* rutile GeO2 (P42/mnm, #136), Au incorporated on the Ge sublattice, charge -1, spin 1, about D2h symmetry, nucleus: Ge with 6 O at 1.81 to 1.92 Å, 3.47 Å from the atom with the most spin, mean of 4 alike: DD-PBE0 on HSE06 geometries (remark: the isotropic part lacks core polarization) isotropic ⁷³Ge hyperfine coupling a -3.20 MHz, axial ⁷³Ge hyperfine coupling b (A∥ = a + 2b) -0.20 MHz
* zincite (ZnO), Tc incorporated on the Zn sublattice, charge +1, spin 2, about Cs symmetry, nucleus: O with 3 Zn at 1.99 to 2.01 Å and 1 Tc at 2.10 Å, 2.1 Å from the atom with the most spin: PBEsol on HSE06 geometries isotropic ¹⁷O hyperfine coupling a -0.30 MHz, axial ¹⁷O hyperfine coupling b (A∥ = a + 2b) 1.42 MHz, quadrupole coupling eQVzz/h of ¹⁷O -0.39 MHz, net spin on the atom (in its Voronoi cell) 0.059 electrons
* amorphous In-Ga-Zn-O (In:Ga:Zn = 2:3:1), O atom (bonded to 4 In at 2.11 to 2.33 Å), defect-free, quenched sample 7: LAK on r2SCAN geometries (remark: such values missed their lab check; a learned potential made the glass) quadrupole coupling C_Q of ¹⁷O -1.56 MHz
* polar orthorhombic HfO2 (Pca21, #29), interstitial H atom neighboring an interstitial H atom, charge -2, C1 symmetry, local vibrational mode: the 4th highest of 6: r²SCAN isotope shift of the harmonic wavenumber (D in place of H at both of the defect's H) -361.1 cm-1, harmonic H/D wavenumber ratio (D in place of H at both of the defect's H) 1.380